First-principles data

With LDA, we obtain for a neutral C interstitial in fcc Ir (space group Fm-3m) (27-atom cell) an average DOS within approximately ±0.4 eV of the Fermi level of 0.930 states/eV per atom.